{"compound": "FER-type SiO2 at 270 K and 3 bar", "method": "PBE-D3(BJ)", "energy relative to quartz [kJ/mol per T]": 10.3}